DFT results

[r²SCAN+rVV10] VMnFeGa(110) surface in F-43m, 8.0 Å film (remark: doubtful): workfunction = 4.6 eV
[rVV10] HfZrPtSe6 in Cm, nanosheet, 2 layers: theoretical band gap = 0.7 eV
[r²SCAN-L] PbZnSe2 in P6_3mc, nanosheet, 3 layers (remark: doubtful): workfunction = 2.6 eV
[LDA] Ta4MnSi in P4/mcc: D(E) averaged from about 0.4 eV below to about 0.4 eV above E_F = 1.026 states/eV per atom